Simulation summary

HSE12s gives a neutral zinc vacancy (V_Zn) in trigonal Hf3AuCu2Zn3 (P31m) (simulation box of 27 atoms) an average DOS within approximately ±0.4 eV of the Fermi level of 0.582 states/eV per atom.
optB88-vdW gives tetragonal Rh2NiGa3 (P4/mmm) an average DOS within approximately ±0.4 eV of the Fermi level of 0.464 states/eV per atom.
SOGGA gives tetragonal Au2SeSO8 (P-4) (remark: doubtful: the average over energy may be far from the value at the Fermi level itself, and can even change the other way) an average DOS within approximately ±0.4 eV of the Fermi level of 0.441 states/eV per atom.
rVV10 gives cobalt replacing nickel (Co_Ni) in cubic NiAl7 (Fm-3m) (site fraction 1/4) (remark: doubtful) an average DOS within approximately ±0.4 eV of the Fermi level of 0.459 states/eV per atom.
r²SCAN predicts that tetragonal Mn2Au9Ag (P4/mmm) (remark: not the ground state) has an average DOS within approximately ±0.4 eV of the Fermi level of 0.341 states/eV per atom, a spin polarization near E_F of -22.32 % and a maximum site-projected spin moment of 4.491 μB.
GGA-PBEsol predicts that Hf2Si (P-62m) has an average DOS within approximately ±0.4 eV of the Fermi level of 0.563 states/eV per atom, a G_Hill of 87.67 GPa, a Hill Young's modulus E_H of 219.4 GPa, a c11 of 267.6 GPa, a c12 of 86.09 GPa and a c13 of 103.6 GPa.
LDA predicts that Mn substituting for Cu in CuSbSe (P213) (25% Mn) has an average DOS within approximately ±0.4 eV of the Fermi level of 0.502 states/eV per atom, a spin polarization near E_F of -22.03 %, a M_tot per cell of 1.731 μB and a maximum site-projected spin moment of 1.823 μB.
GGA-PBEsol gives copper replacing magnesium (Cu_Mg) in tetragonal Mg2Hf2Ti (I4/mmm) (site fraction 1/10) an average DOS within approximately ±0.4 eV of the Fermi level of 0.778 states/eV per atom.
r²SCAN predicts that orthorhombic CrGe2 (Pnma) has an average DOS within approximately ±0.4 eV of the Fermi level of 0.270 states/eV per atom, a G_Hill of 117.9 GPa, a Hill Young's modulus E_H of 282.7 GPa, an isotropic Poisson ratio (VRH) of 0.199, a polycrystalline longitudinal elastic wave velocity v_l of 6.378 km/s and a v_t (polycrystal) of 3.910 km/s.
r²SCAN predicts that triclinic K3ZnF6 (P-1) has an average DOS within approximately ±0.4 eV of the Fermi level of 0.577 states/eV per atom.
LDA gives N substituting for O in anti-CdI2-type Ti2O (P-3m1) (25% N) (remark: doubtful: the average over energy may be far from the value at the Fermi level itself, and can even change the other way) an average DOS within approximately ±0.4 eV of the Fermi level of 0.546 states/eV per atom.
LDA predicts that silicon replacing aluminum (Si_Al) in D0c Pt3Al (site fraction 1/8) has an average DOS within approximately ±0.4 eV of the Fermi level of 0.493 states/eV per atom.
mBEEF gives Ti5VC3 (Cmmm) an average DOS within approximately ±0.4 eV of the Fermi level of 0.613 states/eV per atom.
r²SCAN predicts that tetragonal ordered Hf0.5Ti0.5Ni4 (P4/m) has an average DOS within approximately ±0.4 eV of the Fermi level of 1.151 states/eV per atom, a G_Hill of 64.08 GPa, a Hill Young's modulus E_H of 173.9 GPa, an energy relative to the composition-weighted average of TiNi4 and HfNi4 in their I4/m forms of 4.748 meV per atom, an isotropic Poisson ratio (VRH) of 0.357 and a polycrystalline longitudinal elastic wave velocity v_l of 5.422 km/s.
GGA-PBEsol predicts that Ga substituting for Al in UCoAl (P-62m) (1 in 9) has an average DOS within approximately ±0.4 eV of the Fermi level of 1.574 states/eV per atom, a spin polarization near E_F of 36.58 %, a M_tot per cell of 8.955 μB and a maximum site-projected spin moment of 0.994 μB.
r²SCAN gives monoclinic NbW3Se6Te2 (Pm) an average DOS within approximately ±0.4 eV of the Fermi level of 0.272 states/eV per atom.